DFT results

Calculations on titanium replacing indium (next to 4 As) in GaIn2PAs2 in Imm2 (1/10 substitution) with DFT (PBEsol) (remark: doubtful: the moment doesn't fit the electron count, so bands are partly filled on this k-mesh) yield a net μ_spin per cell of 0.750 μB and a maximum atom-resolved spin moment of 0.682 μB.